DFT results

At the RPBE level, the (0001) face of Na2TaW5N8 in P63/mmc shows an energy of oxygen adsorption with the revised Perdew–Burke–Ernzerhof (RPBE) functional of 1.31 eV.
According to DD-r2SCANH with spin-orbit coupling, CuInHfS4 in P4122 has a theoretical band gap of 1.44 eV.